First-principles data

Sc4AlGaN6 [C2/m, No. 12], lattice parameters set to Sc4AlInN6 values; r2SCAN meta-GGA; theoretical min. direct gap 1.381 eV
FeSi [P63/mmc, No. 194], starting from the wurtzite structure; DFT (PBE); cell volume per atom 15.8 Å³ per atom
Zn3SeTe2 [P3m1, No. 156], (0001) in-plane biaxial strain of -1%; DFT (PBEsol); harmonic mean of the directional hole effective masses 0.228 m_0; E_strain 1.990 meV per atom; mean in-plane stress σ∥ (positive = tensile) -1.135 GPa
Ni2CoInSb [P3m1, No. 156]; MACE-MPA-0 (machine-learned potential); VRH shear modulus G 51.33 GPa; isotropic Young's modulus in the Voigt–Reuss–Hill (VRH) scheme 134.5 GPa; elastic constant C11 197.0 GPa; elastic constant C12 117.7 GPa; elastic constant C13 58.39 GPa; elastic constant C33 204.2 GPa
MoSeTe, 2D slab, under an in-plane biaxial strain of -0.75%; DFT-LDA (remark: doubtful: the gap is so narrow that the bands may be crossed or inverted); theoretical band-gap energy 0.02 eV
Pt2CuIn [P4/mmm, No. 123], under uniaxial strain of -1% in the [100] direction; PET-OMat-S (machine-learned potential); E_strain 0.659 meV per atom; uniaxial stress (tension positive) -1.279 GPa
In3Ga2AlN6 [Cm, No. 8], under uniaxial strain of +0.5% in the [001] direction; DFT (PBE); cell volume per atom 13.6 Å³ per atom
NaLiNb2O6 [R3, No. 146]; HSE06@PBE; theoretical band-gap energy 5.07 eV
CsRbF2 [P4/mmm, No. 123]; PBE+D3(BJ); theoretical band-gap energy 5.78 eV
SnBrI [P3m1, No. 156]; DFT-LDA; VRH shear modulus G 9.57 GPa; isotropic Young's modulus in the Voigt–Reuss–Hill (VRH) scheme 24.84 GPa; elastic constant C11 37.78 GPa; elastic constant C12 13.09 GPa; elastic constant C13 14.59 GPa
ZrTi6N7 [R-3m]; LAK; average DOS within approximately ±0.4 eV of the Fermi level 0.420 states/eV per atom
GeO [Fm-3m, No. 225]; DFT (PBEsol); incompressibility 126 GPa
Au2ClI [P4mm, No. 99]; PBEsol0 (remark: doubtful: the run may have ended in a false, metastable or unconverged electronic or spin state); theoretical band-gap energy 0.00 eV
MgCd4Se2Te3 [I-4m2, No. 119], under uniaxial strain of -1.5% in the [110] direction; DFT-LDA; cell volume per atom 30.6 Å³ per atom
Ge2SiN4 [Cc], +1.12% shear strain between [010] and [001]; r2SCAN meta-GGA; E_strain 0.479 meV per atom; shear stress component 1.218 GPa
NiCu5 [C2/m, No. 12], (001) in-plane biaxial strain of -2%; WC; average DOS within approximately ±0.2 eV of the Fermi level 0.410 states/eV per atom